{"compound": "diamond (carbon)", "system": "Ba_C defect, +2 charge state with 2 unpaired e⁻, excluding scattering by free carriers", "method": "HSE06 (partly with r2SCAN force constants) + T-matrix and Boltzmann transport", "remark": "the same calculation in r2SCAN missed its lab check on dopants that give free carriers; leaves out scattering by the defect's spin or reorientation; rough, as it's largely extrapolated to long waves; from a small supercell, whose images affect the defect strongly", "κ_lat(300 K) at a defect concentration of 1×10²¹ cm⁻³ [W m⁻¹ K⁻¹]": 81.8}
{"compound": "4H-silicon carbide", "system": "Mo_Si defect, quasicubic Si position in the 4H lattice, charge q = +1, 1 unpaired e⁻, free-carrier scattering omitted, directional avg.", "method": "HSE06 (partly with r2SCAN force constants) + T-matrix and Boltzmann transport", "remark": "the same calculation in r2SCAN missed its lab check on dopants that give free carriers; the defect's scattering is probably a little low; leaves out scattering by the defect's spin or reorientation; rough, as its electronic state depends on the k-points; the force constants are rough", "lattice thermal conductivity at 300 K for a defect concentration of 1 × 10¹⁷ cm⁻³ [W m⁻¹ K⁻¹]": 466, "κ_lat(300 K) at a defect concentration of 1×10¹⁸ cm⁻³ [W m⁻¹ K⁻¹]": 431, "lattice heat conductivity for 1 × 10¹⁹ defects per cubic centimeter at 300 K [W m⁻¹ K⁻¹]": 320, "lattice thermal conductivity at 300 K for a defect concentration of 1 × 10²⁰ cm⁻³ [W m⁻¹ K⁻¹]": 165}
{"compound": "zinc-blende BP", "space_group": "F-43m", "system": "interstitial Ta, charge +1, no free-carrier scattering, 1e20 defects/cm³", "method": "PBEsol (partly with r2SCAN force constants) + T-matrix and Boltzmann transport", "remark": "the same calculation in r2SCAN missed its lab check on dopants that give free carriers; from a small supercell, whose images affect the defect strongly", "lattice thermal conductivity κ_L at 300 K for a boundary mean free path of 20 nm [W m⁻¹ K⁻¹]": 19.5, "lattice thermal conductivity κ_L at 300 K for a boundary mean free path of 100 nm [W m⁻¹ K⁻¹]": 32.2, "lattice thermal conductivity κ_L at 300 K for a boundary mean free path of 1000 nm [W m⁻¹ K⁻¹]": 42.5}
{"compound": "GaAs (gallium arsenide)", "system": "Auᵢ defect, 1×10²⁰ cm⁻³ of defects in the +1 charge state, neglecting phonon-carrier scattering", "method": "HSE06 (partly with r2SCAN force constants) + T-matrix and Boltzmann transport", "remark": "the same calculation in r2SCAN missed its lab check on dopants that give free carriers; the defect's scattering is probably a little low; rough, as an atom is too loosely held to be harmonic", "lattice thermal conductivity κ_L at 300 K for a boundary mean free path of 20 nm [W m⁻¹ K⁻¹]": 5.16, "lattice thermal conductivity κ_L at 300 K for a boundary mean free path of 100 nm [W m⁻¹ K⁻¹]": 8.81, "lattice thermal conductivity κ_L at 300 K for a boundary mean free path of 1000 nm [W m⁻¹ K⁻¹]": 12.5}
{"compound": "AlN (aluminum nitride)", "system": "Auᵢ defect, defects of charge +1, no scattering by free electrons or holes, mean over crystal directions", "method": "r2SCAN + T-matrix and Boltzmann transport", "remark": "this method missed its lab check on dopants that give free carriers; the defect's scattering is probably a little low; rough, as an atom is too loosely held to be harmonic", "lattice thermal conductivity at 300 K for a defect concentration of 1 × 10¹⁷ cm⁻³ [W m⁻¹ K⁻¹]": 342, "κ_lat(300 K) at a defect concentration of 1×10¹⁸ cm⁻³ [W m⁻¹ K⁻¹]": 321, "lattice heat conductivity for 1 × 10¹⁹ defects per cubic centimeter at 300 K [W m⁻¹ K⁻¹]": 235, "lattice thermal conductivity at 300 K for a defect concentration of 1 × 10²⁰ cm⁻³ [W m⁻¹ K⁻¹]": 85.6}
{"compound": "α-gallium oxide", "system": "Mgᵢ defect, defects of charge +2, no scattering by free electrons or holes, mean over crystal directions", "method": "PBEsol (partly with r2SCAN force constants) + T-matrix and Boltzmann transport", "remark": "the same calculation in r2SCAN missed its lab check on dopants that give free carriers; the defect's scattering is probably a little low", "lattice thermal conductivity at 300 K for a defect concentration of 1 × 10¹⁷ cm⁻³ [W m⁻¹ K⁻¹]": 15.2, "κ_lat(300 K) at a defect concentration of 1×10¹⁸ cm⁻³ [W m⁻¹ K⁻¹]": 15.2, "lattice heat conductivity for 1 × 10¹⁹ defects per cubic centimeter at 300 K [W m⁻¹ K⁻¹]": 14.8, "lattice thermal conductivity at 300 K for a defect concentration of 1 × 10²⁰ cm⁻³ [W m⁻¹ K⁻¹]": 12.4, "κ_lat(300 K) at a defect concentration of 1×10²¹ cm⁻³ [W m⁻¹ K⁻¹]": 7.03}
{"compound": "Ge (germanium)", "system": "Feᵢ defect, charge state 0, 2 unpaired spins, defect concentration 1e20 cm⁻³", "method": "r2SCAN + T-matrix and Boltzmann transport", "remark": "this method missed its lab check; leaves out scattering by the defect's spin or reorientation; sensitive to a small gap between the defect's levels", "lattice thermal conductivity κ_L at 300 K with the defect modeled as a massless force-constant perturbation [W m⁻¹ K⁻¹]": 46.8}
{"compound": "ZnInGaO₄ (indium gallium zinc oxide)", "space_group": "R3m", "system": "Be_Ga defect, modeled as ordered, 1 x 10^20 defects per cm^3 of charge +1, ignoring phonon scattering by free carriers, mean over all directions", "method": "HSE06 (partly with r2SCAN force constants) + T-matrix and Boltzmann transport", "remark": "the same calculation in r2SCAN missed its lab check on dopants that give free carriers; the real, disordered material conducts heat much less well", "κ_L (300 K, defect mass perturbation only) [W m⁻¹ K⁻¹]": 23.8}